First-principles data

- Cs3BrI2 in P4/mmm, ε_biax = +1.5% in the (001) plane: DFT (PBEsol) hole mass (harmonic mean over directions) 1.085 m_e, energy relative to the unstrained cell 1.694 meV/atom, mean in-plane stress, positive in tension 0.430 GPa
- MgCd2ZnO4 in Pm: DFT (PBEsol) hole mass (harmonic mean over directions) 0.360 m_e, shear modulus (Hill average) 26.55 GPa, Young's modulus (Hill average) 73.70 GPa, Poisson's ratio (Hill average) 0.388, longitudinal speed of sound in a polycrystal 5.040 km/s
- CdGeSb2Se5 in P3m1, ε_biax = -1% in the (0001) plane: rev-vdW-DF2 (remark: doubtful: the gap is so narrow that the bands may be inverted) hole mass (harmonic mean over directions) 0.385 m_e
- Sn2OH2 in C2/m, +1.5% biaxial strain in the (010) plane, other dimensions held: rev-vdW-DF2 hole mass (harmonic mean over directions) 0.318 m_e, energy relative to the unstrained cell 0.763 meV/atom, mean in-plane stress, positive in tension 0.740 GPa
- Y4AlN5 in R-3m: DFT (PBE) hole mass (harmonic mean over directions) 0.406 m_e
- Na3PSe3 in P213: DFT-LDA hole mass (harmonic mean over directions) 2.057 m_e
- gold(I) iodide in P42/ncm: LDA (VWN) hole mass (harmonic mean over directions) 0.457 m_e
- ordered ZnS0.2Te0.8 in R3m: DFT-LDA hole mass (harmonic mean over directions) 0.196 m_e
- LuCuAsI in P3m1: DFT (PBEsol) hole mass (harmonic mean over directions) 0.730 m_e
- Li4GeCO6 in C2, at 12 GPa: DFT (PBEsol) hole mass (harmonic mean over directions) 1.612 m_e
- CaGaGeH in P3m1, +2% biaxial strain in the (0001) plane, other dimensions held: r2SCAN meta-GGA hole mass (harmonic mean over directions) 0.230 m_e, energy relative to the unstrained cell 7.626 meV/atom, mean in-plane stress, positive in tension 3.543 GPa
- Cs2Tl2Br3Cl3 in Fmm2, -0.8% uniaxial strain along [010]: DFT (PBEsol) (remark: doubtful: the gap is so narrow that the bands may be inverted) hole mass (harmonic mean over directions) 0.464 m_e
- spinel Sn3N4 in Fd-3m, at 9 GPa: r2SCAN meta-GGA (remark: doubtful) hole mass (harmonic mean over directions) 0.817 m_e
- Ga5AlN6 in R3, -2.4% biaxial strain in the (0001) plane: r2SCAN meta-GGA hole mass (harmonic mean over directions) 0.550 m_e, energy relative to the unstrained cell 19.75 meV/atom, mean in-plane stress, positive in tension -11.93 GPa
- TaVO5 in Cm, ε_[100] = +4.5%, uniaxial: DFT (PBEsol) hole mass (harmonic mean over directions) 2.360 m_e, energy relative to the unstrained cell 15.63 meV/atom, uniaxial stress, positive in tension 8.817 GPa
- TaSbO5 in Cmcm: r2SCAN meta-GGA (remark: doubtful) hole mass (harmonic mean over directions) 1.570 m_e